First-principles data

At the r2SCAN+rVV10 level, Na2Sn2Se3 (C2/c) shows a heat of formation of -0.80 eV/atom. At the r2SCAN+rVV10 level, Fe1 Si1 Y1 (#129) shows a heat of formation of -0.56 eV/atom. According to DFT-r2SCAN, Al1 Co1 Ni6 (#123) has a heat of formation of -0.20 eV/atom. According to r2SCAN+rVV10, Cd2 In1 Pt1 (#194) has a heat of formation of -0.36 eV/atom. At the DFT-HSE06 level, inverse spinel NiGa2O4 (#74) shows a heat of formation of -1.86 eV/atom. At the r2SCAN+rVV10 level, Cl6 Li2 Te1 (#162) shows a heat of formation of -1.34 eV/atom. At the DFT-r2SCAN level, Nb1 O5 W1 (#2) (without spin polarization) shows a heat of formation of -2.50 eV/atom. According to HSE06+D3, Ag2ZnSiSe3S (Cm) has a heat of formation of -0.46 eV/atom. At the r2SCANh level, Ba16 Cu15 Li1 O24 (#8) (without spin polarization) shows a heat of formation of -1.88 eV/atom. According to DFT-r2SCAN, ZrNb2 (I4/mmm) has a heat of formation of 0.06 eV/atom. According to DFT-r2SCAN, PdN6O14 (P21/c) has a heat of formation of -0.19 eV/atom. At the HSEsol level, Cr1 Pb15 Te16 (#229) shows a heat of formation of -0.42 eV/atom. At the DFT-r2SCAN level, Al47 Mn1 Sc16 (#139) (without spin polarization) shows a heat of formation of -0.46 eV/atom. According to r2SCAN+rVV10, Ge1 Te4 Ti1 (#10) has a heat of formation of -0.36 eV/atom. At the DFT-r2SCAN level, Cu6 Se8 Ti1 V1 (#216) shows a heat of formation of -0.61 eV/atom. At the DFT-r2SCAN level, Er3 Ga4 Zn7 (#12) shows a heat of formation of -0.48 eV/atom.